Computed values

trigonal LaScZn₂Al₂ in P3̄m1 was studied in DFT-r2SCAN, where its states at the Fermi level per eV per atom of its element (La 5d) equals 1.19, its states at the Fermi level per eV per atom of its element (La 4f) equals 0.056, its states at the Fermi level per eV per atom of its element (Sc 3d) equals 0.86, its states at the Fermi level per eV per atom of its element (Zn 3d) equals 0.019 and its states at the Fermi level per eV per atom of its element (Al 3p) equals 0.33.

Within DFT-r2SCAN, Ti6FeCo in I4/mmm is found to have a log moment slope with log volume of 4.43 and a hydrostatic bulk modulus of 121 GPa.